Simulation summary

1. O2Sr (Pnma, #62): r2SCAN+rVV10 formation energy -2.1 eV/atom [measured: O2Sr (I4/mmm): formation enthalpy -156.4 kcal/mol, or -2.261 eV/atom (single crystal, 298 K)]
2. GeLiZn (P-6m2, #187): r2SCAN formation energy -0.3 eV/atom
3. CaNiZn2 (Cmcm): r2SCAN formation energy -0.3 eV/atom
4. KO2Sc (R-3m, #166): r2SCAN+rVV10 formation energy -3.1 eV/atom
5. Cu2ZrCl6 (R-3): r2SCAN+rVV10 formation energy -1.5 eV/atom
6. Fe7N (C2/m, #12): r2SCAN formation energy 0.0 eV/atom
7. Cs2F6Zr (P-3m1, #164): r2SCAN+rVV10 formation energy -3.7 eV/atom
8. ScPd5Be2 (I4/mmm): PBEsol formation energy -0.8 eV/atom
9. Ga2S3 (Cm), no spin: r2SCAN+rVV10 formation energy -0.7 eV/atom [measured: Ga2S3 (Cc): formation enthalpy -122.8 kcal/mol (298 K)]
10. KZn4SnAs2 (R-3m): PBEsol formation energy -0.2 eV/atom
11. orthorhombic NiSe5Ta2: r2SCAN+rVV10 formation energy -0.8 eV/atom
12. Cu3MgS8 (C2/m, #12): r2SCAN formation energy -0.4 eV/atom